gaseous Ni(SiCl3)(tmeda)Cl, tmeda: tetramethylethylenediamine | PBE0-D3(BJ)//ωB97X-D3(BJ) (remark: a ground state's spin is unsure) | energy of the singlet relative to the triplet 17.2 kJ/mol